{"compound": "an isolated pair of neutral Zr and Cs atoms", "system": "lowest electronic state found, head-on collision, by centre-of-mass energy", "method": "scalar-relativistic LDA", "remark": "not checked against measurements", "minimum internuclear distance at a collision energy of 1 eV [Å]": 2.246, "minimum internuclear distance at a collision energy of 3 eV [Å]": 2.092, "minimum internuclear distance at a collision energy of 10 eV [Å]": 1.852, "minimum internuclear distance at a collision energy of 30 eV [Å]": 1.584, "minimum internuclear distance at a collision energy of 100 eV [Å]": 1.265, "minimum internuclear distance at a collision energy of 300 eV [Å]": 0.975}
{"compound": "clean Pt(111) surface", "system": "one impact of a neutral 6.8 eV Xe atom, incident at 30° from the normal, on a line that passes 0.61 Å from Pt at the top and 0.42 Å from Pt 2.3 Å below the top, slab at 0 K, depths below the host's highest atom, negative above it", "method": "r2SCAN molecular dynamics", "remark": "one trajectory, not a mean", "potential energy change at 1.3 fs [eV]": -0.06, "potential energy change at 24 fs [eV]": -0.11, "potential energy change at 44.4 fs [eV]": -0.09, "potential energy change at 65 fs [eV]": 0.24, "potential energy change at 86.6 fs [eV]": 1.45, "potential energy change at 113.2 fs [eV]": 4.39}